Calculated properties

formula; system; functional; remark; core-level B 1s binding energy (from the vacuum level of the adsorbate-free surface, calibrated to one measured line) [eV]
clean (100) surface of MgO; B atom (bonded to 3 F, and to O of the surface) of intact adsorbed BF3, θ = 0.71 nm⁻²; PBEsol ΔSCF on r²SCAN+rVV10 geometries; its lab check passed, but had no case like this; 198.69
hydroxylated (001) face of monoclinic-phase HfO₂ bearing 7.6 bridging OH groups per square nanometer; B atom (bonded to 3 F, and to O of the surface) of intact adsorbed BF3, θ = 0.95 nm⁻²; HSE06 ΔSCF on r²SCAN+rVV10 geometries; its lab check passed, but had no case like this; 199.20
α-quartz SiO₂(101̄0) carrying 7.6 nm⁻² of vicinal silanols; B atom (bonded to 3 Cl, and to O of the surface) of intact adsorbed BCl3, θ = 0.76 nm⁻²; PBEsol ΔSCF on r²SCAN+rVV10 geometries; its lab check passed, but had no case like this; 198.99